Simulation summary

| crystal | space group | system | functional | remark | calculated largest eigenvalue gap in the neighborhood of the Fermi level [eV] | calculated E$_{gap}$ (HOMO-LUMO) [eV] |
|---|---|---|---|---|---|---|
| monoclinic NaCuMnSe$_{2}$ | Cm, no. 8 | $\mathrm{As_{Se}}$ (next to 1 Cu and 3 Mn), 1 out of 12 | DFT (r2SCAN) | doubtful: the moment doesn't fit the electron count, so bands are partly filled on this k-mesh | 1.111 | 0.000 |